First-principles data

KTbO2 in R-3m
functional: r2SCAN
distance to the next valence band: 0.00 eV

ScLa3S6 in P2_1/m, no. 11
functional: r2SCAN+rVV10
distance to the next valence band: 0.29 eV

Tl5NaCl6 in C2/m, no. 12
functional: r2SCAN+rVV10
distance to the next valence band: 0.20 eV

Mo2GaCsO8 in P-3m1, no. 164
functional: r2SCAN
distance to the next valence band: 0.03 eV